Calculated properties

## YCuAs<sub>2</sub> (space group #12), Si at the As position (4-fold site), 1 in 16
DFT-PBEsol results
remark: doubtful: the cells may differ in a second way, such as a distortion that only some of them made, so their differences needn't come from the stated change
substitution energy: 1.0 eV

## TaNbSi (space group #69), Mo at the Ta position, 1 in 12
DFT-HSE06 results
substitution energy: 0.6 eV

## LaMn<sub>2</sub>SiN (100) surface (space group #63), 7.6 Å film
N12 results
remark: not the ground state
workfunction: 3.3 eV

## Ni<sub>8</sub>Cu<sub>3</sub> (100) surface (space group #12), 7.5 Å film
DFT-HSE06 results
density of states N(E) averaged over approximately E<sub>F</sub> ± 0.2 eV: 0.231 states/eV per atom
spin polarization around the Fermi energy: -1.58 %
largest atomic spin magnetic moment: 1.123 Bohr magnetons